Computed values

Formula & Symmetry & System & Method & Remark & Effective mass of electrons [m_0] \\
\hline
CrOCl & Pmmn & two-dimensional (2D) nanosheet, N = 2 layers & rev-vdW-DF2 & - & 0.98 \\
ordered GeS$_{0.5}$Se$_{0.5}$ & Pmc2$_1$ & two-dimensional (2D) nanosheet, N = 4 layers & GLLB-SC & doubtful & 1.87 \\
GaTe & R3m & sheet, 3 layers & rSCAN & - & 0.26 \\
Sr$_2$F$_3$Cl & R3m & - & PBE+D3(BJ) & - & 0.50 \\
β-Li2SO4 & P21/c & - & DFT-PBE & - & 0.64 \\
BiSbSeTe$_2$ & R3m & two-dimensional (2D) nanosheet, N = 2 layers & r²SCAN+rVV10 & - & 0.13 \\
HfNiSi & F-43m & - & DFT-PBEsol & - & 0.62 \\
Ge$_4$NF$_4$Cl & Cm & two-dimensional (2D) nanosheet, thickness 1 layer & rVV10 & doubtful & 2.06 \\
wurtz-stannite Li$_2$CdSnS$_4$ & - & - & DFT-PBE & - & 0.27 \\
ordered LiTa$_{0.5}$Nb$_{0.5}$O$_3$ & C2 & - & DFT-PBEsol & - & 1.67 \\
AlInO$_3$ & R3c & - & PBEsol+D3 & - & 0.29 \\
Ge$_3$Sb$_2$Se$_2$STe$_3$ & Cm & - & DFT (r2SCAN) & - & 0.15 \\